Calculated properties

HISS predicts that interstitial H in α-quartz GeO2 (space group P3121) (net spin 1 μB at charge 0 and 0 μB at charge -1) (remark: one charge is never the lowest (negative U)) has a generalised configuration coordinate offset ΔQ between the 0 and -1 charge states of 9.66 amu^½ Å and a largest atomic displacement between the 0 and -1 charge states of 0.90 angstrom.

DD-r2SCAN predicts that a vacant aluminum site in theta-Al2O3 (space group C2/m) (Al site with 4 O ligands, mean bond length 1.77 Å, net spin moment 2 μB when the charge is -1 and 1 μB when it is -2, metastable geometry at charge -1) has a generalised configuration coordinate offset ΔQ between the -1 and -2 charge states of 1.62 amu^½ Å and a largest atomic displacement between the -1 and -2 charge states of 0.14 angstrom.

HSE06 gives an O vacancy near the interface of amorphous Al2O3 on ZnO(11-20) (5.6 Å into the ZnO from interface 2, at a site bonded to 4 Zn) (remark: one site in one model; this method missed its lab check; includes rebonding) a mass-weighted structural difference between the equilibrium geometries in charge states +2 and 0 of 12.3 amu^½ Å.

DD-r2SCAN gives a vacant carbon site in 3C-SiC (total spin moment of 0 μB in the +2 charge state and 1 μB in the +1 charge state) a generalised configuration coordinate offset ΔQ between the +2 and +1 charge states of 1.62 amu^½ Å and a largest atomic displacement between the +2 and +1 charge states of 0.13 angstrom.

HSE06 predicts that interstitial silicon in c-Si (total spin moment of 0 μB in the +2 charge state and 1 μB in the +1 charge state) (remark: one charge is never the lowest (negative U)) has a generalised configuration coordinate offset ΔQ between the +2 and +1 charge states of 2.87 amu^½ Å and a largest atomic displacement between the +2 and +1 charge states of 0.47 angstrom.

HSE06 predicts that a vacancy of Zr in ZrSiO4 (space group I41/amd) (net spin 1 μB at charge -3 and 0 μB at charge -4) (remark: one charge is never the lowest (negative U)) has a generalised configuration coordinate offset ΔQ between the -3 and -4 charge states of 2.14 amu^½ Å and a largest atomic displacement between the -3 and -4 charge states of 0.19 angstrom.

HSE06 gives substitutional iron on the magnesium site in cubic MgO (space group Fm-3m) (total spin moment of 4 μB in the 0 charge state and 3 μB in the -1 charge state) a generalised configuration coordinate offset ΔQ between the 0 and -1 charge states of 1.19 amu^½ Å and a largest atomic displacement between the 0 and -1 charge states of 0.13 angstrom.

HSE06 gives interstitial H near the interface of Al2O3 on Si(001) (7.9 Å into the Si from interface 2, the lower (001) face of Si against Al2O3, bonded to 2 Si at charge +1, bonded to 1 Si at charge -1) (remark: one site in one model; its depth differs with its charge; this method missed its lab check; includes rebonding) a mass-weighted structural difference between the equilibrium geometries in charge states +1 and -1 of 5.0 amu^½ Å.

DD-r2SCAN predicts that substitutional nitrogen on the oxygen site in hexagonal La2O3 (space group P-3m1) (total spin moment of 0 μB in the +7 charge state and 1 μB in the +6 charge state, with a metastable structure in the +6 charge state) (remark: it has rearranged away from the named sites; one charge is never the lowest (negative U); an unsure charge correction) has a generalised configuration coordinate offset ΔQ between the +7 and +6 charge states of 5.83 amu^½ Å and a largest atomic displacement between the +7 and +6 charge states of 0.30 angstrom.

r2SCAN predicts that Sn on Ga's site next to a vacancy of Ga in zinc-blende GaAs (space group F-43m) (net spin 2 μB at charge 0 and 1 μB at charge -1) (remark: depends on the cell's size) has a generalised configuration coordinate offset ΔQ between the 0 and -1 charge states of 2.16 amu^½ Å and a largest atomic displacement between the 0 and -1 charge states of 0.11 angstrom.

r2SCAN predicts that W on Hf's site in HfO2 (space group Pca21) (net spin 1 μB at charge -5 and 0 μB at charge -6) (remark: one charge is never the lowest (negative U); the same atoms are lower as another defect; an unsure charge correction; one charge would lose its carrier to a band) has a generalised configuration coordinate offset ΔQ between the -5 and -6 charge states of 7.56 amu^½ Å and a largest atomic displacement between the -5 and -6 charge states of 0.52 angstrom.

DD-r2SCAN predicts that substitutional hafnium on the indium site paired with a vacant gallium site in monoclinic InGaZnO4 (space group P2/m) (ordered-cation cell, In site, coordination number 6 (O), d_avg = 2.19 Å, M = 1 μB (q = +1), M = 2 μB (q = 0), metastable at q = +1) (remark: may be a broken-symmetry spin state; one charge is never the lowest (negative U)) has a generalised configuration coordinate offset ΔQ between the +1 and 0 charge states of 3.19 amu^½ Å and a largest atomic displacement between the +1 and 0 charge states of 0.15 angstrom.